Simulation summary

Calculations on the reaction O-H* + MoO2Cl2 → O-MoO2Cl* + HCl at a full inhibitor layer of 1-octanethiol (bound by OctSH + OH* → C8H17S* + H2O; 4.5 per nm²), less one molecule per cell, on amorphous Al2O3 with 7.2 OH per nm² (1.11 nm² cell) with rev-vdW-DF2//r2SCAN+rVV10 (remark: not checked against measurements; one patch of a glass that a learned potential made; the slab has a lower form) yield a transition-state energy (relative to the separated reactants) of 0.08 eV, an activation barrier (from the adsorbed state) of 0.80 eV and a reaction energy (from the separated reactants to the separated products) of 0.33 eV. With rev-vdW-DF2//r2SCAN+rVV10, we obtain for the reaction [C2H3O2]* + HfCp2Cl2 → Cl* + [C2H3O2]Hf(C5H5)2Cl* (HfCp2Cl2 = dichlorobis(cyclopentadienyl)hafnium) at a full inhibitor layer of acetic acid (bound by AcOH → C2H3O2* + ½ H2; 7.6 per nm²) on Ru (0001), bare (1.57 nm² cell) (remark: not checked against measurements; from a constrained structure, not a true saddle) a transition-state energy (relative to the separated reactants) of 3.59 eV and an activation barrier (from the adsorbed state) of 3.98 eV.